Task: estimate the PBEsol ΔSCF on r2SCAN+rVV10 geometries result for a Cl atom (bonded to 3 Ag of the surface) of the adsorbed product of the step MoO2Cl2 → MoO2Cl* + Cl* on bare Ag(111) (coverage 0.87 per nm²) (remark: its lab check passed, but had no case like this; the product may have lower forms).
Answer: binding energy of the Cl 2p3/2 photoemission line (zero at the Fermi level, calibrated using one measured line) 197.68 eV

Q: What does r2SCAN on r2SCAN+rVV10 geometries give for the adsorbed product of the step O-H* + AlH3(NEtMe2) → O-AlH2(NEtMe2)* + H2 on hydroxyl-terminated α-Al₂O₃(0001) at a bridging OH coverage of 15.3 nm⁻² (surface coverage 0.73 nm⁻²) (remark: the product may have lower forms)?
A: The adsorbate-induced vacuum level shift relative to the adsorbate-free surface is -0.01 eV.

Q: What does HISS give for Al on N's site in wurtzite AlN (P63mc) (net spin 2 μB at charge +2 and 3 μB at charge +1) (remark: this method missed its lab check)?
A: The (2+/1+) level relative to the valence band maximum is 3.19 eV and the (2+/1+) level's depth below the conduction band minimum is 3.43 eV.

Q: What does ωB97M-V/SMD//B3LYP-D4 with 12 explicit outer waters give for aqueous [Au(SO4)2(H2O)2]⁻ (square planar, singlet, ligand bound by 2 sulfuryl O; ligand, in any protonation state: sulfate)?
A: The total intrinsic atomic orbital (IAO) charge on the outer waters is 0.06 e.

Q: What does harmonic transition-state theory on RPBE//rev-vdW-DF2 give for the decomposition of RhCl(CO)₂* to RhCl(CO)* + CO* on the (110) face of RhAl terminated by both aluminum and rhodium and carrying 15.8 Al adatoms per square nanometer (simulation cell of 1.01 nm² in the surface plane) (remark: the surface itself rearranges; a bond is so stretched that an adsorbate may be little more than its pieces; an adsorbed state may be short-lived; it may split as it lands; the barrier may be far too high, as the path may not begin at the reactant's lowest pose; the saddle has no imaginary mode on a rigid slab; may be too fast, as any rise to the separated fragments isn't counted)?
A: The log10(kf/s⁻¹) at 200 °C is 8.9, the log10(kf/s⁻¹) at 300 °C is 9.5 and the log10(kf/s⁻¹) at 400 °C is 9.9.

Q: What does HSE06 ΔSCF on r2SCAN+rVV10 geometries give for an Al atom (bonded to 3 C, and to As of the surface) of intact adsorbed AlMe3 on clean GaAs(110) (surface coverage 0.74 nm⁻²) (remark: not checked against measurements)?
A: The XPS chemical shift of Al 2p3/2 with respect to Al bound to 3 C in gaseous trimethylaluminium is -1.17 eV.

Q: What does GGA-PBEsol give for a foreign Si atom on the (111) crystal face of Rh (metallic rhodium) (#225) (unreconstructed vicinal (332) surface, close-packed B-type steps (triangular microfacet), terrace width 12.3 Å, one Si atom per 8.0 Å of step length) (remark: the same calculation in r2SCAN+rVV10 missed its lab check)?
A: The step binding energy (most stable step site vs. most stable terrace site, positive if the step is favored) is 0.42 eV, the change in step energy per unit length on moving Si from the terrace to the step is -52 meV/Å, the dilute-limit Boltzmann estimate of log10(best step site occupancy/best terrace site occupancy) at 25 °C is 7.0, the dilute-limit Boltzmann estimate of log10(best step site occupancy/best terrace site occupancy) at 200 °C is 4.4 and the dilute-limit Boltzmann estimate of log10(best step site occupancy/best terrace site occupancy) at 400 °C is 3.1.

Q: What does optB88-vdW//rev-vdW-DF2 give for the cleavage of adsorbed SiIOCH(CH₃)₂ into adsorbed SiOCH(CH₃)₂ and one I adatom on the Si-terminated (021) face of TiSi₂ in the C49 structure (lattice constants ordered a < c < b) (remark: the same calculation in rev-vdW-DF2 missed its lab check; the surface itself rearranges; no saddle, as the path falls straight to the products)?
A: The ΔE_max of the proposed path vs. adsorbed reactant is 0.08 eV.

Q: What does r2SCAN on HSE06 geometries give for the silicon-silicon pair (SiHf–SiHf) in monoclinic hafnium dioxide (charge -1, spin 1/2, about C1 symmetry, nucleus: Hf with 7 O at 2.04 to 2.23 Å, 3.46 Å from the atom with the most spin) (remark: this charge is never the stable one)?
A: The spin density integrated over the atom's Voronoi cell is 0.008 electrons.

Q: What does RPBE//rev-vdW-DF2 give for CO2 adsorbed on Ir(211) precovered with 9.1 O per nm² (1.09 nm² cell) (remark: the same calculation in rev-vdW-DF2 missed its lab check on clean surfaces; the layer has a lower arrangement that the search missed; the search may have missed a lower arrangement of the layer)?
A: The chemisorption or physisorption energy (negative if bound) is 0.12 eV.

Q: What does r2SCAN meta-GGA give for an O atom (of a hydroxyl; neighbours Zn at 2.01 Å (which has 5 O), Zn at 2.15 Å (5 O), In at 2.19 Å (6 O); H at 0.965 Å; 0.96 Å from the defect) at interstitial H (charge -1; as a hydroxyl; nearest metals Zn at 2.4 Å, In at 2.5 Å, Zn at 2.8 Å, Zn at 2.8 Å and Zn at 2.9 Å) in amorphous In-Zn mixed oxide with a molar In-to-Zn ratio of 2:1 (remark: not checked against measurements; a learned potential made the glass; it may ionize in a larger cell; metals trap two of the electrons, and in HSE06 such forms are almost never as stable as charge +1; includes a lasting rearrangement of the glass; without the cell's charged background, about 0.2 eV higher per unit of positive charge; with the core hole its sign may differ)?
A: The initial-state ΔBE(O 1s) vs. the O mean in the defect-free film is 0.50 eV and the initial-state O 1s core-level shift (CLS) from the same atom's binding energy in the pristine structure is 0.34 eV.

Q: What does rev-vdW-DF2 give for SiH3SiH2SiH2 adsorbed on Si-terminated NiSi2(111) precovered with 7.8 CO per nm² (1.15 nm² cell) (remark: an adsorbed state may be short-lived; the layer has a lower arrangement that the search missed; the layer is metastable)?
A: The net Bader charge of the adsorbate is 0.20 e, the Δφ on adsorption is -0.32 eV and the highest unscaled harmonic adsorbate frequency ω_max is 2196 cm-1.

Task: estimate the DD-r2SCAN result for platinum incorporated on the gallium sublattice (PtGa) in GaP (gallium(III) phosphide) (N↑ − N↓ equivalent to 0 μB at q = -1 and 1 μB at q = -2) (remark: the spin is unsure; a lower electronic state was found; such values missed their lab check).
Answer: 0 K emission peak width (FWHM) for capture of a CBM electron by the -1 charge state 0.13 eV

Q: What does HSE06 on r2SCAN geometries give for gold on the germanium site at the undissociated screw dislocation in Ge (germanium) (#227) (Burgers vector 1/2⟨110⟩, line along ⟨110⟩, core structure: glide set, reconstructed with a double period, one defect per 16.1 Å of line) (remark: not checked against measurements; an electronic state is unsure)?
A: The equilibrium charge state q at the dislocation core for EF = E_VBM + 48% of Eg is -1 e, the thermodynamically stable defect charge state in bulk, EF at 48% of the band gap above the VBM is -1 e, the (0/-1) transition level above the bulk valence band maximum for the defect at the dislocation core is 0.20 eV, the Fermi level above the bulk VBM at which the defect in the bulk changes between charge states +1 and 0 is 0.11 eV, the Fermi level above the bulk VBM at which the defect in the bulk changes between charge states 0 and -1 is 0.22 eV and the Fermi level above the bulk VBM at which the defect in the bulk changes between charge states -1 and -2 is 0.61 eV.

Task: estimate the PBEsol on r2SCAN geometries result for gold diffusion by exchange with a vacancy in IrSi (iridium monosilicide) (#62) (Si sublattice, paired with V_Si, lattice parameters b < a < c) (remark: not checked against measurements).
Answer: solute–vacancy binding energy (positive = attractive) 0.43 eV

Q: What does PBEsol on HSE06 geometries give for the fluorine-iron pair (FN–FeGa) in GaN (gallium(III) nitride) (charge +2, spin 5/2, about Cs symmetry, nucleus: F with 1 Fe at 2.10 Å and 3 Ga at 2.21 to 2.31 Å, part of the defect, 2.1 Å from the atom with the most spin)?
A: The spin density integrated over the atom's Voronoi cell is 0.083 electrons.

Task: estimate the LAK on r2SCAN geometries result for an In atom (neighbours O at 2.05, 2.12, 2.18, 2.19 and 2.22 Å; nearest metal Zn at 3.06 Å; 4.6 Å from the defect) at an O vacancy with one H 2.5 Å away (charge 0; as H on metal; the missing O was bonded to 3 In; the metals nearest to the vacant site are In at 2.1 Å, In at 2.1 Å, In at 2.2 Å, Zn at 2.9 Å and Ga at 3.5 Å) in amorphous InGaZnO₄ cooled from the melt at 3 K/ps (remark: not checked against measurements; a learned potential made the glass; it may ionize in a larger cell; the isotropic part lacks core polarization; this form is never the stable one in HSE06).
Answer: ¹¹⁵In Fermi contact hyperfine coupling 145 MHz, smallest-magnitude eigenvalue of the In-115 hyperfine matrix 141 MHz, second-strongest principal hyperfine coupling to the indium-115 nucleus 142 MHz and A_max(¹¹⁵In) (hyperfine principal value of largest magnitude) 154 MHz

Q: What does r2SCAN + T-matrix and Boltzmann transport give for sodium incorporated on the boron sublattice (NaB) in cubic boron monoarsenide (net charge -2, off-centre Na in the optimised geometry, akin to an interstitial with an adjacent vacancy, scattering by mobile carriers omitted) (remark: this method missed its lab check on dopants that give free carriers)?
A: The 300 K lattice thermal conductivity at a defect density of 1E17 cm-3 is 1400 W/(m·K), the lattice thermal conductivity at 300 K for a defect concentration of 1 × 10¹⁸ cm⁻³ is 1040 W/(m·K), the lattice thermal conductivity κl (300 K, 1e19 defects/cm³) is 359 W/(m·K) and the κ_latt(300 K) at a defect concentration of 1×10²⁰ cm⁻³ is 96.4 W/(m·K).

Q: What does RPBE//rev-vdW-DF2 give for the reaction SiBrCl* → SiBr* + Cl* on Sc/Si-terminated ScSi(010) (axes c < a < b) (remark: not checked against measurements; an adsorbate has partly split)?
A: The energy of reaction with all species adsorbed separately is -1.34 eV.

Q: What does r2SCAN meta-GGA give for a Ga atom (bonded to 4 O; 3.38 Å from the defect) at an O vacancy with one H 2.8 Å away (charge -1; as H on metal; the missing O was bonded to 2 In, 1 Ga and 1 Zn; the metals nearest to the vacant site are In at 1.5 Å, In at 2.1 Å, Zn at 2.2 Å, Ga at 2.2 Å and Ga at 3.4 Å) in a-In–Ga–Zn–O with cation ratio In:Ga:Zn = 3:1:2 (remark: not checked against measurements; a learned potential made the glass; metals trap two of the electrons, and in HSE06 such forms are almost never as stable as charge +1; without the cell's charged background, about 0.2 eV higher per unit of positive charge; with the core hole its sign may differ)?
A: The initial-state ΔBE(Ga 1s) vs. the Ga mean in the defect-free film is 0.44 eV and the initial-state Ga 1s core-level shift (CLS) from the same atom's binding energy in the pristine structure is 0.10 eV.

Q: What does optB88-vdW//rev-vdW-DF2 give for dissociation of adsorbed SiHCl₃ into SiHCl₂* and Cl* on Si-terminated WSi₂(112) (tetragonal phase) bearing 9.6 CO per nm² (simulation cell of 1.24 nm² in the surface plane) (remark: the same calculation in rev-vdW-DF2 missed its lab check on clean surfaces' barriers; the surface itself rearranges; the layer rearranges into a lower form than its reference; the layer has a lower arrangement that the search missed; counts from the reactant's rearranged layer; the top may be too high, as its layer is in a higher form than the reactant's; the search may have missed a lower arrangement of the layer; may include a further rebuilding of the surface; the layer is metastable)?
A: The Ea from the adsorbed reactant is 1.10 eV.

Q: What does rev-vdW-DF2 with HSE06 band edges give for Au on Mo's site in α-MoO3 (Pnma) (with the pure elements as reservoirs) (remark: not checked against measurements)?
A: The formation energy with the Fermi level at midgap is 10.22 eV and the ground-state defect charge for EF − EV = Eg/2 is 0.00 e.

Task: estimate the r2SCAN meta-GGA result for the vacancy-hydrogen pair (Vac(O)–Hᵢ) in ordered Hf₀.₅Zr₀.₅O₂ (#7) (at an O site coordinated by 1 Hf and 2 Zr (mean distance 2.11 Å), magnetic moment 1 μB in charge state -2 and 0 μB in charge state -3) (remark: one charge would lose its carrier to a band).
Answer: offset ΔQ of the potential energy curve minima for charge states -2 and -3 3.82 amu^½ Å and maximum atomic displacement between charge states -2 and -3 0.36 Å

Q: What does RPBE//r2SCAN+rVV10 give for the etch step (*O)3SiF + H2O(g) → (*O)2SiF(OH) + *OH (H2O breaking the Si-O back bond) on non-crystalline SiO₂ with free OH at an areal density of 1.4 nm⁻² (reacting Si: initial d(Si-F) = 1.58 Å, d(Si-O) = 1.63, 1.63, 1.65 Å, 1.65 Å bond broken, 1.45 nm² supercell) (remark: not checked against measurements; one patch of a glass that a learned potential made; one site of one small amorphous model; the surface is metastable, as it has a lower form)?
A: The energy of adsorption before reaction (negative = favourable) is -0.29 eV and the energy of the product state with respect to the non-interacting reactants is -1.20 eV.